First-principles data

HF attack on F2(H3SiO)Si–OCF3 | B3LYP-D4 (Psi4) | E_a 1.101 eV | reaction energy -0.365 eV
SiO release from H3Si-OSiF | CCSD(T) at the basis limit | E_a 1.844 eV | reaction energy 1.752 eV